Simulation summary

β-Si3N4(10-10) with 4.5 NH2/nm² and 4.5 NH/nm², band of the antisymmetric N-H stretch of hydrogen-bonded NH2 bonded to Si (6 modes per cell), 1.3 nm² cell | DFT (PBEsol) (remark: not checked against measurements) | IR intensity per cell with the field normal to the surface: 3.3 km/mol
gaseous HfCp2, name: bis(cyclopentadienyl)hafnium | ωB97M-V//ωB97X-D3(BJ) (remark: more diffuse functions might bind the anion more) | hafnium 5d content of the orbital containing the added electron in the relaxed negative ion: 62 % | carbon 2p content of the orbital containing the added electron in the relaxed negative ion: 20 % | hafnium 6s content of the orbital containing the added electron in the relaxed negative ion: 6 % | weight of the relaxed anion's excess-electron orbital outside the span of the occupied free-atom shells: 11 % | RMS radius of the excess-electron orbital in the relaxed anion: 2.3 Å
AlH2I on Al-terminated Al3Ta(110) | rev-vdW-DF2 (remark: this method missed its lab check on binding energies) | adsorption Gibbs free energy ΔG_ads(T, p) at T = 200 °C and p = 10 Pa, harmonic approximation: -0.91 eV | adsorption Gibbs free energy ΔG_ads(T, p) at T = 300 °C and p = 10 Pa, harmonic approximation: -0.64 eV | adsorption Gibbs free energy ΔG_ads(T, p) at T = 400 °C and p = 10 Pa, harmonic approximation: -0.37 eV
a-InGaZnO4 model prepared by cooling at 3 K/ps, O atom (bonded to 2 Ga and 1 Zn; 3.00 Å from the defect) at an O vacancy (charge +2; the missing O was bonded to 1 In and 2 Ga; nearest metals Ga at 2.4 Å, Zn at 2.7 Å, Ga at 2.7 Å, In at 2.8 Å and Zn at 2.8 Å) | r2SCAN meta-GGA (remark: not checked against measurements; a learned potential made the glass; without the cell's charged background, about 0.2 eV higher per unit of positive charge; with the core hole its sign may differ) | initial-state contribution to the O 1s binding energy shift from the average over O atoms in the defect-free film: 0.74 eV | initial-state O 1s core-level binding energy shift relative to the same atom in the defect-free structure: 0.35 eV
hydroxylated α-cristobalite SiO2(101) with 4.9 single silanols per nm², reaction O-H* + SiMe3Cl + NH3 → O-SiMe3* + NH3·HCl (first ligand exchange), 1.63 nm² cell | ωB97M-V//r²SCAN+rVV10 (remark: not checked against measurements) | coadsorption energy of the two molecules prior to reaction (negative when bound): -1.20 eV | pre-desorption reaction energy, from separated reactants to adsorbed products: -1.66 eV
a 3-atom Ni cluster on bare Ge(100), with buckled dimers (p(2×2)), lowest form found, including any reaction with the surface | rev-vdW-DF2 (remark: the same calculation in r2SCAN+rVV10 missed its lab check; an atom lies within the surface; it reacts with the surface, and a lower structure may well be missing) | E_b = [n E_adatom/slab − E_cluster/slab − (n − 1) E_slab]/n: 0.30 eV | energy per metal atom referenced to the bulk phase of the metal: 0.42 eV
otherwise H-covered Si(001)-2×1, band of the antisymmetric Si-H stretch of SiH3 bonded to Ge (2 modes per cell) at the reacting site after the step SiH3Cl(g) → SiH3* + Cl* (at the two atoms of one dimer (bare Ge and bare Ge)), 2.4 nm² cell | DFT (PBEsol) (remark: the product may have lower forms) | average length of the stretching bonds: 1.497 Å
reaction of [TiO(OH)4]²⁻ with C6H6O2 in water to give [TiO(C6H4O2)(OH)2]²⁻ plus 2 H2O, ligand, in any protonation state: catecholate | ωB97M-V/SMD//B3LYP-D4 with no outer waters (remark: not checked against measurements, and ωB97M-V/SMD's mean absolute error on binding constants is 8.1 log units) | log K_eq at 25 °C: 12.1 | standard free energy of reaction (ΔG°_r, 25 °C): -69.1 kJ mol⁻¹
Al(N(CH3)2)(CH3) adsorbed on W(110) | rev-vdW-DF2 | shortest Al–W bond length between adsorbate and surface: 2.65 Å | shortest N–W bond length between adsorbate and surface: 2.23 Å | Al–C bond length in the adsorbate: 1.97 Å | Al–N bond length in the adsorbate: 1.95 Å | C–N bond length in the adsorbate: 1.48 Å
amorphous In-Zn oxide (In:Zn = 1:1), O vacancy (charge +1; the missing O was bonded to 2 In and 2 Zn; nearest metals Zn at 1.9 Å, In at 2.0 Å, In at 2.1 Å, Zn at 2.3 Å and Zn at 3.1 Å) | HSE06 hybrid DFT (remark: not checked against measurements; a learned potential made the glass; it may ionize in a larger cell) | energy measured from the midpoint of the two neighbouring charge states' energies (never thermodynamically stable if positive): 0.30 eV
CH3C(O)CHCCH2* + O* -> CH3C(O)CHCCH* + OH* on Mo (321) | r²SCAN+rVV10//rev-vdW-DF2 (remark: not checked against measurements) | reaction energy for separately adsorbed reactants and products: -0.14 eV
the gas-phase ion-pair formation e⁻ + ZrHF3 → ZrHF2⁺ + F⁻ + e⁻ | r²SCAN-D4//ωB97X-D3(BJ) (remark: not checked against measurements) | thermochemical onset at 0 K: 11.22 eV